DFT (PBEsol) run on ZrHfAl4C5 (space group R3m), neutral Al vacancy (VAl) (site 1 of 4), 33-atom simulation cell finished: density of states N(E) averaged over approximately E_F ± 0.4 eV = 0.273 states/eV per atom
GFN1-xTB (tight binding) run on Si3C (space group P-4m2), substitutional P on the Si site (PSi) (next to 2 C), site fraction 1/24 finished: density of states N(E) averaged over approximately E_F ± 0.4 eV = 0.162 states/eV per atom